Computed values

* monoclinic HfO$_{2}$, tin–tungsten defect pair (Sn$_{\mathrm{Hf}}$–W$_{\mathrm{Hf}}$), charge -2, spin 1, about C1 symmetry, nucleus: O with 1 W at 1.99 Å, 1 Hf at 2.04 Å and 1 Sn at 2.28 Å, 1.99 Å from the atom with the most spin: HSE06 principal ¹⁷O hyperfine value (smallest in size) 0.91 MHz, principal ¹⁷O hyperfine value (middle in size) 4.57 MHz, principal ¹⁷O hyperfine value (largest in size) -5.26 MHz, core-polarization part of the isotropic ¹⁷O hyperfine coupling 1.70 MHz